DFT results

1. amorphous InGaZnO4 of low density (5.53 g/cm³), O atom (bonded to 2 In and 1 Ga at 1.81 to 2.18 Å), defect-free, quenched sample 8: DFT (r2SCAN) (remark: such values missed their lab check; a learned potential made the glass; the sign means little, as η is near 1) C_Q(¹⁷O) 5.06 MHz, EFG asymmetry parameter η 0.90